At the DFT (r2SCAN) level, the (100) surface of Mg(NO3)3 (Cc) (ending in O over O and N) shows an electron work function of 7.89 eV. At the DFT (r2SCAN) level, Ta₃B₂(110) surface (No. 127) (outermost layer a half-occupied layer of Ta, subsurface 2 Ta) shows an electron work function of 4.28 eV. At the DFT (r2SCAN) level, TiRuRhGa(111) surface (No. 216) (outermost layer Rh, subsurface Ti) shows an electron work function of 4.50 eV. According to DFT (r2SCAN), MgZr₄C₃(0001) surface (No. 166) (outermost layer Mg, subsurface Zr) has an electron work function of 4.01 eV.